Calculated properties

Calculations on Ca-doped polar orthorhombic HfO2 (Pca2₁) with Ca on 3.12% of cation sites and charge-compensating vacancies on 1.56% of O sites ((001) film at -1% biaxial strain, one quasi-random Hf31CaO63 cell) with r2SCAN+rVV10 yield a mean Ca charge state from Bader partitioning, positive for electron loss of 1.57 e, a mean Hf charge state from Bader partitioning, positive for electron loss of 2.73 e and a mean O charge state from Bader partitioning, positive for electron loss of -1.37 e.